Relaxed structures from a DFT study of F on N's site at the threading edge (a-type) dislocation in GaN (P63mc)

They can include metastable forms and reference structures, such as a clean host or a free molecule. Learned potentials proposed many of the starting structures, and made any amorphous part.

The defect in the perfect supercell (FGa336N335), relaxed in r2SCAN:
672
Lattice="17.5099 -19.2996 0 20.6935 19.2996 0 0 0 10.3674" pbc="T T T"
Ga 22.334 -14.703 0.007
Ga 11.126 -11.941 0.006
Ga 14.277 -11.876 0.016
Ga 17.511 -11.941 0.023
Ga 20.744 -11.876 0.017
Ga 23.896 -11.941 0.007
Ga 9.544 -9.187 -0.001
Ga 12.717 -9.165 0.007
Ga 15.917 -9.178 0.013
Ga 19.104 -9.178 0.013
Ga 22.305 -9.165 0.008
Ga 25.478 -9.187 0.001
Ga 11.136 -6.425 0
Ga 14.325 -6.428 0.004
Ga 17.511 -6.427 0.006
Ga 20.697 -6.427 0.005
Ga 23.886 -6.424 0.001
Ga 15.918 -3.674 0.001
Ga 19.103 -3.674 0.002
Ga 22.288 -3.674 0
Ga 7.975 4.594 0
Ga 30.23 4.593 -0.001
Ga 33.381 4.596 0.007
Ga 9.559 7.352 -0.001
Ga 15.654 -14.519 0.123
Ga 19.367 -14.519 0.123
N 17.51 -17.412 1.807
N 7.957 -6.434 1.947
N 27.064 -6.434 1.95
N 30.246 -6.436 1.945
N 6.367 -3.678 1.941
N 9.55 -3.676 1.948
N 28.654 -3.678 1.946
N 31.837 -3.679 1.939
N 1.59 -0.921 1.914
N 4.776 -0.921 1.932
N 7.959 -0.92 1.944
N 11.143 -0.92 1.949
N 27.062 -0.921 1.948
N 30.245 -0.921 1.943
N 33.428 -0.922 1.931
N 36.614 -0.921 1.914
N 3.192 1.847 1.93
N 6.37 1.838 1.947
N 9.553 1.836 1.949
N 12.736 1.836 1.95
N 15.919 1.836 1.95
N 19.102 1.835 1.95
N 22.286 1.835 1.949
N 25.469 1.836 1.948
N 28.652 1.836 1.948
N 31.834 1.837 1.946
N 35.012 1.847 1.93
N 14.328 4.592 1.949
N 17.511 4.592 1.948
N 20.694 4.592 1.947
N 23.877 4.592 1.948
N 27.058 4.593 1.949
N 12.737 7.35 1.949
N 15.919 7.348 1.946
N 19.102 7.348 1.945
N 22.285 7.348 1.945
N 25.468 7.349 1.947
N 11.146 10.108 1.949
N 14.328 10.106 1.945
N 17.511 10.104 1.942
N 20.694 10.104 1.941
N 23.877 10.105 1.943
N 27.059 10.107 1.947
N 15.919 12.861 1.94
N 19.102 12.86 1.936
N 22.286 12.86 1.936
N 25.469 12.862 1.941
N 17.511 15.619 1.932
N 20.694 15.616 1.925
N 23.877 15.619 1.933
N 15.864 -14.676 2.012
N 19.157 -14.676 2.012
N 22.298 -14.702 1.96
N 17.511 -11.952 1.979
N 11.136 -11.945 1.959
N 14.316 -11.933 1.973
N 20.705 -11.933 1.974
N 23.885 -11.944 1.96
N 9.547 -9.19 1.953
N 12.728 -9.183 1.961
N 15.917 -9.189 1.966
N 19.104 -9.189 1.967
N 22.293 -9.183 1.962
N 25.474 -9.189 1.954
N 11.14 -6.431 1.953
N 14.326 -6.432 1.958
N 17.511 -6.432 1.96
N 20.696 -6.432 1.958
N 23.882 -6.43 1.955
N 12.734 -3.677 1.952
N 15.919 -3.677 1.955
N 19.103 -3.677 1.955
N 22.287 -3.676 1.953
N 25.472 -3.676 1.95
N 14.327 -0.921 1.951
N 17.511 -0.921 1.952
N 20.694 -0.921 1.951
N 23.878 -0.921 1.95
N 7.966 4.595 1.953
N 11.147 4.593 1.95
N 30.239 4.595 1.952
N 33.417 4.598 1.96
N 9.556 7.352 1.953
N 28.649 7.351 1.951
Ga 17.511 -15.611 2.539
Ga 1.573 0.936 2.506
Ga 36.632 0.936 2.506
Ga 14.299 -15.636 2.629
Ga 20.722 -15.636 2.629
Ga 12.726 -12.863 2.604
Ga 22.295 -12.863 2.605
Ga 15.908 -12.84 2.647
Ga 19.113 -12.84 2.647
Ga 11.137 -10.106 2.596
Ga 14.319 -10.096 2.609
Ga 17.511 -10.106 2.607
Ga 20.702 -10.096 2.61
Ga 23.884 -10.106 2.598
Ga 27.065 -10.11 2.591
Ga 9.548 -7.351 2.59
Ga 25.473 -7.351 2.592
Ga 28.656 -7.353 2.587
Ga 12.731 -7.346 2.597
Ga 15.918 -7.349 2.6
Ga 19.103 -7.349 2.6
Ga 22.291 -7.345 2.598
Ga 4.774 -4.598 2.577
Ga 7.957 -4.596 2.584
Ga 11.141 -4.593 2.59
Ga 14.326 -4.594 2.593
Ga 17.511 -4.594 2.595
Ga 20.695 -4.594 2.594
Ga 23.881 -4.593 2.592
Ga 27.064 -4.595 2.587
Ga 30.247 -4.597 2.582
Ga 3.18 -1.838 2.564
Ga 6.365 -1.84 2.578
Ga 9.55 -1.839 2.586
Ga 12.735 -1.838 2.589
Ga 15.919 -1.838 2.591
Ga 19.103 -1.838 2.591
Ga 22.287 -1.838 2.59
Ga 25.471 -1.838 2.588
Ga 28.655 -1.84 2.584
Ga 31.839 -1.841 2.577
Ga 35.024 -1.838 2.564
Ga 4.774 0.914 2.575
Ga 7.96 0.916 2.586
Ga 11.144 0.917 2.588
Ga 14.327 0.917 2.589
Ga 17.511 0.918 2.589
Ga 20.694 0.917 2.589
Ga 23.878 0.917 2.588
Ga 27.061 0.917 2.587
Ga 30.244 0.915 2.584
Ga 33.431 0.913 2.574
Ga 6.379 3.673 2.595
Ga 9.557 3.673 2.59
Ga 12.738 3.674 2.588
Ga 15.92 3.674 2.587
Ga 19.102 3.674 2.587
Ga 22.285 3.674 2.587
Ga 25.467 3.673 2.587
Ga 28.648 3.673 2.589
Ga 31.826 3.672 2.594
Ga 7.966 6.433 2.595
Ga 11.147 6.431 2.589
Ga 14.329 6.43 2.587
Ga 17.511 6.43 2.585
Ga 20.694 6.43 2.585
Ga 23.876 6.43 2.586
Ga 27.058 6.431 2.588
Ga 30.239 6.432 2.593
Ga 12.737 9.188 2.587
Ga 15.92 9.187 2.583
Ga 19.102 9.186 2.582
Ga 22.285 9.187 2.582
Ga 25.468 9.187 2.584
Ga 28.65 9.189 2.589
Ga 14.328 11.944 2.582
Ga 17.511 11.943 2.578
Ga 20.694 11.943 2.576
Ga 23.877 11.944 2.579
Ga 27.059 11.945 2.584
Ga 15.92 14.701 2.576
Ga 19.103 14.7 2.569
Ga 22.285 14.7 2.57
Ga 20.694 17.459 2.555
N 17.511 -15.632 4.504
N 11.142 -10.111 4.549
N 27.063 -10.111 4.544
N 9.551 -7.354 4.543
N 12.734 -7.351 4.549
N 25.471 -7.353 4.545
N 28.653 -7.355 4.54
N 4.778 -4.601 4.529
N 7.96 -4.598 4.537
N 11.143 -4.595 4.543
N 14.327 -4.596 4.547
N 17.511 -4.596 4.548
N 20.694 -4.596 4.547
N 23.879 -4.595 4.545
N 27.062 -4.597 4.54
N 30.244 -4.599 4.535
N 3.189 -1.847 4.516
N 6.37 -1.842 4.531
N 9.552 -1.839 4.539
N 12.736 -1.84 4.543
N 15.919 -1.839 4.544
N 19.103 -1.839 4.545
N 22.286 -1.839 4.543
N 25.47 -1.839 4.541
N 28.653 -1.841 4.537
N 31.835 -1.843 4.53
N 35.015 -1.847 4.515
N 1.601 0.909 4.467
N 4.779 0.914 4.529
N 7.961 0.917 4.538
N 11.144 0.917 4.541
N 14.327 0.917 4.542
N 17.511 0.917 4.542
N 20.694 0.917 4.542
N 23.878 0.917 4.541
N 27.061 0.917 4.54
N 30.244 0.916 4.537
N 33.426 0.914 4.528
N 36.603 0.909 4.467
N 6.369 3.675 4.547
N 9.553 3.674 4.543
N 12.736 3.674 4.541
N 15.919 3.673 4.541
N 19.102 3.673 4.54
N 22.286 3.673 4.54
N 25.469 3.673 4.54
N 28.652 3.674 4.542
N 31.836 3.674 4.546
N 7.962 6.432 4.547
N 11.145 6.431 4.542
N 14.327 6.43 4.54
N 17.511 6.429 4.538
N 20.694 6.429 4.538
N 23.877 6.429 4.538
N 27.06 6.43 4.541
N 30.244 6.431 4.546
N 12.735 9.187 4.54
N 15.918 9.186 4.536
N 19.102 9.185 4.535
N 22.286 9.185 4.535
N 25.469 9.186 4.538
N 28.653 9.187 4.542
N 14.326 11.942 4.535
N 17.51 11.941 4.531
N 20.694 11.941 4.529
N 23.878 11.942 4.532
N 27.062 11.943 4.537
N 15.916 14.698 4.528
N 19.101 14.697 4.522
N 22.287 14.697 4.522
N 20.694 17.451 4.506
N 14.326 -15.627 4.571
N 20.695 -15.626 4.572
N 12.733 -12.869 4.556
N 15.92 -12.872 4.591
N 19.102 -12.872 4.591
N 22.288 -12.869 4.556
N 14.326 -10.11 4.561
N 17.511 -10.114 4.562
N 20.696 -10.11 4.561
N 23.88 -10.11 4.551
N 15.919 -7.354 4.553
N 19.103 -7.353 4.554
N 22.287 -7.351 4.55
Ga 17.51 -17.491 5.104
Ga 1.592 -0.924 5.134
Ga 36.612 -0.925 5.134
Ga 15.941 -14.729 5.217
Ga 19.08 -14.729 5.217
Ga 22.288 -14.707 5.197
Ga 11.14 -11.949 5.189
Ga 14.321 -11.949 5.205
Ga 17.511 -11.947 5.221
Ga 20.7 -11.949 5.205
Ga 23.881 -11.948 5.19
Ga 9.549 -9.191 5.183
Ga 12.731 -9.189 5.19
Ga 15.919 -9.19 5.197
Ga 19.102 -9.19 5.197
Ga 22.29 -9.188 5.191
Ga 25.473 -9.19 5.185
Ga 7.958 -6.435 5.177
Ga 11.141 -6.433 5.183
Ga 14.326 -6.433 5.188
Ga 17.511 -6.433 5.19
Ga 20.695 -6.433 5.189
Ga 23.881 -6.432 5.185
Ga 27.064 -6.434 5.18
Ga 30.246 -6.436 5.175
Ga 6.367 -3.679 5.171
Ga 9.55 -3.677 5.178
Ga 12.734 -3.677 5.183
Ga 15.919 -3.677 5.185
Ga 19.103 -3.676 5.185
Ga 22.287 -3.676 5.184
Ga 25.471 -3.677 5.181
Ga 28.655 -3.678 5.176
Ga 31.838 -3.68 5.17
Ga 4.775 -0.925 5.165
Ga 7.959 -0.922 5.175
Ga 11.143 -0.921 5.179
Ga 14.327 -0.92 5.182
Ga 17.511 -0.92 5.182
Ga 20.695 -0.92 5.182
Ga 23.878 -0.921 5.18
Ga 27.062 -0.921 5.178
Ga 30.246 -0.923 5.173
Ga 33.43 -0.926 5.164
Ga 3.178 1.822 5.162
Ga 6.367 1.833 5.176
Ga 9.552 1.835 5.179
Ga 12.736 1.836 5.18
Ga 15.919 1.836 5.18
Ga 19.103 1.836 5.18
Ga 22.286 1.836 5.18
Ga 25.469 1.836 5.179
Ga 28.653 1.835 5.178
Ga 31.838 1.832 5.175
Ga 35.027 1.822 5.161
Ga 7.963 4.593 5.184
Ga 11.145 4.593 5.181
Ga 14.328 4.593 5.179
Ga 17.511 4.592 5.178
Ga 20.694 4.592 5.178
Ga 23.877 4.592 5.178
Ga 27.06 4.592 5.179
Ga 30.242 4.592 5.182
Ga 33.426 4.592 5.197
Ga 12.737 7.35 5.179
Ga 15.919 7.349 5.177
Ga 19.102 7.349 5.176
Ga 22.285 7.349 5.176
Ga 25.468 7.349 5.178
Ga 9.555 7.351 5.183
Ga 28.651 7.35 5.181
Ga 11.145 10.108 5.18
Ga 14.328 10.106 5.176
Ga 17.511 10.105 5.173
Ga 20.694 10.105 5.172
Ga 23.877 10.105 5.173
Ga 27.06 10.106 5.177
Ga 15.919 12.861 5.17
Ga 19.102 12.861 5.166
Ga 22.285 12.861 5.167
Ga 25.469 12.862 5.171
Ga 17.51 15.617 5.161
Ga 20.694 15.617 5.157
Ga 23.877 15.617 5.161
N 17.511 -17.58 7.013
N 22.283 -14.708 7.15
N 11.142 -11.949 7.142
N 23.88 -11.948 7.144
N 9.55 -9.192 7.136
N 12.733 -9.19 7.142
N 22.289 -9.19 7.143
N 25.472 -9.191 7.138
N 7.959 -6.436 7.131
N 11.142 -6.433 7.136
N 14.327 -6.434 7.141
N 17.511 -6.434 7.143
N 20.695 -6.434 7.142
N 23.88 -6.433 7.138
N 27.063 -6.434 7.133
N 30.245 -6.437 7.128
N 6.369 -3.681 7.125
N 9.551 -3.678 7.131
N 12.735 -3.677 7.136
N 15.919 -3.677 7.138
N 19.103 -3.677 7.138
N 22.286 -3.677 7.137
N 25.471 -3.677 7.133
N 28.653 -3.678 7.129
N 31.835 -3.681 7.123
N 1.603 -0.957 7.087
N 36.602 -0.957 7.087
N 4.778 -0.926 7.118
N 7.961 -0.921 7.128
N 11.144 -0.921 7.133
N 14.327 -0.921 7.135
N 17.511 -0.921 7.136
N 20.694 -0.921 7.135
N 23.878 -0.921 7.134
N 27.062 -0.921 7.131
N 30.244 -0.922 7.127
N 33.426 -0.926 7.118
N 3.186 1.828 7.117
N 6.369 1.835 7.129
N 9.552 1.836 7.133
N 12.736 1.836 7.133
N 15.919 1.835 7.133
N 19.102 1.835 7.133
N 22.286 1.835 7.133
N 25.469 1.835 7.132
N 28.653 1.836 7.131
N 31.836 1.834 7.128
N 35.019 1.827 7.116
N 7.961 4.594 7.136
N 11.145 4.593 7.134
N 14.328 4.592 7.132
N 17.511 4.591 7.131
N 20.694 4.591 7.131
N 23.877 4.591 7.131
N 27.06 4.592 7.132
N 30.244 4.593 7.135
N 33.432 4.591 7.149
N 12.736 7.349 7.132
N 15.919 7.348 7.13
N 19.102 7.347 7.129
N 22.285 7.347 7.129
N 25.469 7.348 7.131
N 28.652 7.349 7.135
N 9.554 7.351 7.136
N 11.145 10.107 7.133
N 14.327 10.104 7.129
N 17.51 10.102 7.126
N 20.694 10.102 7.125
N 23.878 10.103 7.127
N 27.061 10.104 7.13
N 15.917 12.857 7.123
N 19.101 12.855 7.119
N 22.287 12.856 7.12
N 25.471 12.858 7.124
N 17.506 15.606 7.113
N 20.694 15.605 7.109
N 23.882 15.606 7.114
N 15.963 -14.749 7.187
N 19.058 -14.749 7.187
N 14.327 -11.955 7.154
N 17.511 -11.955 7.174
N 20.694 -11.954 7.154
N 15.921 -9.193 7.15
N 19.101 -9.193 7.151
Ga 3.188 -1.856 7.75
Ga 35.016 -1.857 7.749
Ga 1.6 0.875 7.723
Ga 36.605 0.875 7.723
Ga 20.694 17.445 7.733
Ga 14.341 -15.636 7.765
Ga 20.68 -15.635 7.765
Ga 12.732 -12.869 7.786
Ga 15.92 -12.892 7.791
Ga 19.101 -12.892 7.791
Ga 22.289 -12.868 7.787
Ga 11.14 -10.109 7.779
Ga 14.325 -10.109 7.782
Ga 17.511 -10.113 7.797
Ga 20.696 -10.109 7.783
Ga 23.881 -10.109 7.78
Ga 27.064 -10.111 7.774
Ga 9.55 -7.353 7.773
Ga 12.733 -7.35 7.778
Ga 15.919 -7.352 7.783
Ga 19.103 -7.352 7.783
Ga 25.472 -7.352 7.775
Ga 28.655 -7.354 7.77
Ga 22.289 -7.35 7.779
Ga 4.778 -4.604 7.76
Ga 7.959 -4.597 7.768
Ga 11.142 -4.595 7.773
Ga 14.327 -4.595 7.777
Ga 17.511 -4.595 7.778
Ga 20.695 -4.595 7.778
Ga 23.88 -4.594 7.775
Ga 27.063 -4.596 7.771
Ga 30.245 -4.598 7.766
Ga 6.368 -1.842 7.762
Ga 9.551 -1.84 7.769
Ga 12.735 -1.839 7.773
Ga 15.919 -1.839 7.775
Ga 19.103 -1.839 7.775
Ga 22.287 -1.839 7.774
Ga 25.47 -1.839 7.771
Ga 28.654 -1.841 7.768
Ga 31.836 -1.843 7.761
Ga 4.775 0.911 7.761
Ga 7.96 0.915 7.768
Ga 11.144 0.917 7.771
Ga 14.327 0.917 7.772
Ga 17.511 0.917 7.773
Ga 20.694 0.917 7.772
Ga 23.878 0.917 7.771
Ga 27.061 0.917 7.77
Ga 30.245 0.915 7.767
Ga 33.429 0.911 7.76
Ga 6.37 3.67 7.771
Ga 9.554 3.673 7.772
Ga 12.737 3.673 7.772
Ga 15.919 3.673 7.771
Ga 19.102 3.673 7.771
Ga 22.285 3.673 7.77
Ga 25.468 3.673 7.77
Ga 28.651 3.673 7.771
Ga 31.835 3.67 7.77
Ga 7.963 6.431 7.776
Ga 11.146 6.431 7.773
Ga 14.328 6.43 7.77
Ga 17.511 6.43 7.769
Ga 20.694 6.429 7.768
Ga 23.877 6.43 7.769
Ga 27.059 6.43 7.771
Ga 30.242 6.431 7.775
Ga 12.736 9.187 7.77
Ga 15.919 9.186 7.767
Ga 19.102 9.185 7.765
Ga 22.285 9.185 7.765
Ga 25.468 9.186 7.768
Ga 28.651 9.188 7.772
Ga 14.326 11.942 7.766
Ga 17.51 11.941 7.762
Ga 20.694 11.941 7.76
Ga 23.878 11.941 7.762
Ga 27.061 11.943 7.767
Ga 15.916 14.695 7.759
Ga 19.101 14.694 7.753
Ga 22.287 14.694 7.753
Ga 17.511 -15.829 7.906
N 14.306 -15.617 9.73
N 20.716 -15.617 9.73
N 12.721 -12.86 9.742
N 22.301 -12.859 9.743
N 15.858 -12.775 9.744
N 19.163 -12.775 9.744
N 11.137 -10.105 9.733
N 14.309 -10.065 9.735
N 20.713 -10.064 9.736
N 23.884 -10.104 9.734
N 27.065 -10.11 9.727
N 9.549 -7.351 9.726
N 25.473 -7.35 9.728
N 28.654 -7.354 9.723
N 12.728 -7.337 9.73
N 15.919 -7.345 9.736
N 19.103 -7.344 9.737
N 22.294 -7.336 9.732
N 4.78 -4.605 9.713
N 7.96 -4.596 9.721
N 11.141 -4.59 9.726
N 14.327 -4.592 9.73
N 17.511 -4.592 9.732
N 20.695 -4.592 9.731
N 23.881 -4.59 9.727
N 27.062 -4.596 9.724
N 30.244 -4.598 9.719
N 3.193 -1.858 9.703
N 35.012 -1.858 9.702
N 6.37 -1.84 9.715
N 9.552 -1.838 9.722
N 12.736 -1.838 9.726
N 15.919 -1.838 9.728
N 19.103 -1.838 9.728
N 22.286 -1.838 9.727
N 25.47 -1.838 9.725
N 28.652 -1.84 9.721
N 31.835 -1.841 9.714
N 1.625 0.87 9.675
N 4.78 0.921 9.714
N 7.963 0.917 9.722
N 11.145 0.917 9.725
N 14.328 0.917 9.726
N 17.511 0.917 9.726
N 20.694 0.917 9.725
N 23.877 0.917 9.725
N 27.06 0.917 9.723
N 30.242 0.916 9.721
N 33.424 0.92 9.713
N 36.58 0.87 9.675
N 6.386 3.671 9.725
N 9.559 3.673 9.725
N 12.738 3.673 9.725
N 15.92 3.673 9.724
N 19.102 3.673 9.724
N 22.285 3.673 9.723
N 25.467 3.673 9.723
N 28.646 3.673 9.724
N 31.819 3.67 9.724
N 7.968 6.433 9.73
N 11.147 6.431 9.726
N 14.328 6.43 9.723
N 17.511 6.429 9.722
N 20.694 6.429 9.721
N 23.876 6.429 9.722
N 27.058 6.43 9.724
N 30.237 6.432 9.729
N 12.736 9.187 9.723
N 15.918 9.185 9.72
N 19.102 9.185 9.718
N 22.285 9.185 9.719
N 25.469 9.186 9.721
N 28.65 9.188 9.726
N 14.325 11.941 9.719
N 17.509 11.94 9.715
N 20.694 11.939 9.713
N 23.879 11.94 9.716
N 27.062 11.942 9.72
N 15.914 14.694 9.712
N 19.1 14.693 9.706
N 22.288 14.693 9.707
N 20.694 17.442 9.688
N 17.511 -10.101 9.75
Ga 17.511 -17.386 10.106
F 17.511 -14.75 10.219
Ga 1.592 -0.94 10.331
Ga 4.772 -0.923 10.346
Ga 33.432 -0.924 10.345
Ga 36.613 -0.94 10.33
Ga 3.174 1.824 10.347
Ga 35.031 1.824 10.346
Ga 17.508 15.611 10.346
Ga 20.694 15.612 10.339
Ga 23.88 15.612 10.347
Ga 7.956 -6.433 10.361
Ga 27.065 -6.432 10.364
Ga 30.247 -6.435 10.359
Ga 6.366 -3.678 10.355
Ga 9.548 -3.675 10.362
Ga 12.734 -3.675 10.366
Ga 25.473 -3.674 10.364
Ga 28.655 -3.678 10.36
Ga 31.838 -3.68 10.353
Ga 7.959 -0.922 10.358
Ga 11.143 -0.92 10.363
Ga 14.327 -0.92 10.365
Ga 17.511 -0.919 10.366
Ga 20.695 -0.919 10.365
Ga 23.879 -0.92 10.364
Ga 27.062 -0.92 10.362
Ga 30.245 -0.923 10.357
Ga 6.371 1.831 10.362
Ga 9.554 1.835 10.363
Ga 12.736 1.836 10.364
Ga 15.919 1.836 10.364
Ga 19.103 1.836 10.364
Ga 22.286 1.836 10.363
Ga 25.469 1.836 10.363
Ga 28.651 1.834 10.362
Ga 31.834 1.83 10.361
Ga 11.149 4.593 10.364
Ga 14.329 4.593 10.363
Ga 17.511 4.592 10.362
Ga 20.694 4.592 10.362
Ga 23.876 4.592 10.362
Ga 27.056 4.592 10.363
Ga 12.738 7.35 10.363
Ga 15.92 7.349 10.361
Ga 19.102 7.348 10.359
Ga 22.285 7.348 10.359
Ga 25.466 7.349 10.361
Ga 28.646 7.351 10.365
Ga 11.147 10.108 10.363
Ga 14.328 10.105 10.36
Ga 17.511 10.104 10.357
Ga 20.694 10.104 10.356
Ga 23.876 10.105 10.357
Ga 27.058 10.107 10.361
Ga 15.918 12.859 10.354
Ga 19.102 12.859 10.35
Ga 22.286 12.859 10.351
Ga 25.469 12.86 10.356
